{"compound": "AlGaN2", "space_group": "P3m1, #156", "method": "GLLB-SC", "electron effective mass [electron masses]": 0.28}
{"compound": "K2SrH2Br2", "space_group": "P4/mmm", "method": "r²SCAN+D3(BJ)", "remark": "doubtful", "lattice constant c [Å]": 10.18}